Computed values

Calculations on a regular Si-Si bond with added O near the interface of SiO2 on Si0.5Ge0.5(001) strained to Si (located in Si0.5Ge0.5, interface 1 at a distance of 1.6 Å) with HISS (remark: one site in one model; not checked against measurements) yield a binding energy (positive if bound) relative to a free O atom (charge 0 before and after) of 7.22 eV, a binding energy (positive if bound) relative to a free O atom (Fermi level at the VBM of Si0.5Ge0.5) of 7.22 eV, a binding energy (positive if bound) relative to a free O atom (Fermi level at mid-gap of Si0.5Ge0.5) of 7.22 eV and a binding energy (positive if bound) relative to a free O atom (Fermi level at the CBM of Si0.5Ge0.5) of 7.22 eV. Calculations on an N vacancy with added O near the interface of SiO2 on Si3N4 (0.7 Å into the amorphous Si3N4 from interface 1) with r²SCAN (remark: one site in one model; not checked against measurements) yield a binding energy (positive if bound) relative to a free O atom (charge 0 before and after) of 8.13 eV, a binding energy (positive if bound) relative to a free O atom (charge -1 before and after) of 7.77 eV and a binding energy (positive if bound) relative to a free O atom (Fermi level at the CBM of amorphous Si3N4) of 7.77 eV. Calculations on an N vacancy with added O near the interface of Al2O3 on GaN(0001) (1.5 Å into the GaN from interface 1, the Ga face, (0001), of GaN against Al2O3) with HISS (remark: one site in one model; its depth differs with its charge; not checked against measurements) yield a binding energy (positive if bound) relative to a free O atom (charge -1 before and after) of 7.00 eV and a binding energy (positive if bound) relative to a free O atom (Fermi level at the CBM of GaN) of 7.00 eV. Calculations on a near-interface Ga dangling bond (three N neighbours) with an extra O, Al2SiO5 on GaN(0001) (0.8 Å deep in GaN, interface 1, Ga-face (0001) GaN/Al2SiO5) with HSE (remark: one site in one model; the site was built around H, so may be tight; a lower structure may be missing; the passivant also bonds to other atoms; not checked against measurements) yield a binding energy (positive if bound) relative to a free O atom (charge +1 before and after) of 2.01 eV and a binding energy (positive if bound) relative to a free O atom (Fermi level at the VBM of GaN) of 2.01 eV. With HSE, we obtain for a Si dangling bond (backed by two Si and one O) with added O near the interface of HfO2/SiO2 on Si(001) (0.6 Å beneath the top (001) surface of Si in contact with SiO2, interface 1) (remark: one site in one model; the site was built around H, so may be tight; a lower structure may be missing; the passivant also bonds to other atoms; the defect moves or rebonds away from this site; not checked against measurements) a binding energy (positive if bound) relative to a free O atom (charge +1 before and after) of 6.71 eV, a binding energy (positive if bound) relative to a free O atom (Fermi level at the VBM of Si) of 6.71 eV and a binding energy (positive if bound) relative to a free O atom (Fermi level at mid-gap of Si) of 6.55 eV.